DFT results

We ran r²SCAN on the (10-11) surface of Hf2Au [P63/mmc] and found that its surface energy is 1.58 J m⁻².
We ran r²SCAN on a (100) slab of Sn2Hf3O8 [P21/c] and found that its surface energy is 0.10 J m⁻².
We ran r2SCAN+rVV10 on a (001) slab of ZrHfInLiS6 [C2/c] and found that its surface energy is 0.60 J m⁻².
When the (0001) surface of V6MoSe14 [R3] is calculated with r2SCAN+D4, the surface energy is 0.16 J m⁻².
When a (101) slab of AlFe2Mn2WVSi [P-4m2] (NM calculation) is calculated with r²SCAN, the surface energy is 3.64 J m⁻².
When a (0001) slab of Zn3Ni2Y [P6/mmm] (NM calculation) is calculated with r²SCAN, the surface energy is 1.56 J m⁻².
When a (110) slab of RaB6 [Pm-3m] is calculated with r2SCAN+rVV10, the surface energy is 2.39 J m⁻².
We ran r²SCAN on a (11-20) slab of CaCu5-type Cu5Y and found that its surface energy is 1.60 J m⁻².
When a (100) slab of Zr14Hf5ScLiO39 [P1] is calculated with r²SCAN, the surface energy is 1.27 J m⁻².
We ran r²SCAN on a (010) slab of MoMgYNaO6 [Pc] and found that its surface energy is 1.09 J m⁻².
When a (312) slab of Sn2AlCuAs4 [I-42m] is calculated with r²SCAN, the surface energy is 0.79 J m⁻².
When the (101) surface of CuPO3 [I-4] is calculated with r²SCAN, the surface energy is 0.30 J m⁻².